Crystal & Symmetry & Case & Theory & Volume [Å³ per atom] \\
\hline
ZrTi2Pt3Si3 & P3m1 & +2% biaxial strain in the (0001) plane & PET-OMat-S+D3(BJ) (machine-learned potential) & 18 \\
Ga$_2$Te$_2$S$_3$ & C2/m & - & HSE06+D3 & 26 \\